DFT-r2SCAN run on OsSiSe in Pmn21, treated as non-magnetic finished: volume = 16.7 Å³/atom
DFT-HSE06 run on Rb2CdSiTe4 in I-42m finished: theoretical least direct gap = 2.02 eV
DFT-r2SCAN run on NbN in Fm-3m finished: formation energy = -1.11 eV/atom [expt.: NbN (phase not stated): formation enthalpy -237.7 kJ/mol (298 K)]
DFT-r2SCAN run on CaZn2N2 in P63/mmc finished: magnetic moment = 0.00 μB/atom
DFT-PBEsol run on CoRh in P63/mmc finished: density = 10.99 g/cm³, states at Fermi level = 1.24 per eV per atom
DFT-PBE run on YGeTe in P4/nmm finished: volume = 25.5 Å³/atom
DFT-PBE run on ErSF in Pnma (remark: 4f moments left out) finished: magnetic moment = 0.00 μB/atom
DFT-r2SCAN run on CoRh2Se4 in Fd-3m finished: magnetic moment = 0.00 μB/atom